Computed values

TiSnS4 (space group P-4m2) | mBEEF (remark: doubtful: it includes the strain energy of another functional's geometry) | formation energy -0.88 eV per atom
Mg$_2$Zn$_5$Se$_2$Te$_5$ (space group No. 160) | PET-OMat-S (machine-learned potential) | formation energy -0.66 eV per atom
C$_{10}$H$_{18}$Br$_2$N$_4$Te$_2$Sn (space group No. 2) | r2SCAN+D3(BJ) | formation energy -0.16 eV per atom
VHfCN (space group No. 160) | PET-OMAD-S (machine-learned potential) | formation energy -1.14 eV per atom
Sc$_6$AlGaO (space group No. 129) | SCAN (remark: doubtful: it includes the strain energy of another functional's geometry) | formation energy -1.02 eV per atom
Mg$_2$Al$_2$O$_5$ (space group No. 194) | r2SCAN meta-GGA | formation energy -3.09 eV per atom
RhCo3Ni2Pt6 (space group I4/mmm) | DFT-LDA (remark: doubtful: it includes the strain energy of another functional's geometry) | formation energy -0.04 eV per atom
Mg$_4$ScSe$_5$ (space group No. 139) | MS0 (remark: doubtful: it includes the strain energy of another functional's geometry) | formation energy -1.37 eV per atom
PbSn4ZnSe6 (space group P2/m) | PET-OMat-S (machine-learned potential) | formation energy -0.43 eV per atom
K$_2$CP$_2$ (space group No. 12) | optB86b-vdW | formation energy -0.20 eV per atom
LiBSe$_2$ (space group No. 122) | DFT (PBEsol) | formation energy -0.56 eV per atom
WPd$_8$ (space group No. 139) | HSE06 hybrid DFT | formation energy -0.18 eV per atom